{"compound": "YTaBr7Cl", "space_group": "P1", "system": "-1.2% biaxial strain in the (100) plane", "method": "LDA", "E_strained − E_unstrained [meV atom⁻¹]": -1.028, "average in-plane stress (σxx + σyy)/2 (tensile > 0) [GPa]": 0.213}
{"compound": "corundum-type vanadium sesquioxide", "system": "uniaxial strain ε = -1% along [1-100]", "method": "PET-OMat-S (machine-learned potential)", "E_strained − E_unstrained [meV atom⁻¹]": 0.560, "σ (uniaxial, tension positive) [GPa]": -1.722}
{"compound": "Mo1 Ti1", "space_group": "#12", "system": "uniaxial strain ε = +0.75% along [001]", "method": "PET-OMat-S (machine-learned potential)", "E_strained − E_unstrained [meV atom⁻¹]": 0.343, "σ (uniaxial, tension positive) [GPa]": 0.896}
{"compound": "cubic cadmium telluride", "system": "biaxially strained by -1% in the (110) plane", "method": "PBEsol", "E_strained − E_unstrained [meV atom⁻¹]": 1.620, "average in-plane stress (σxx + σyy)/2 (tensile > 0) [GPa]": -0.655}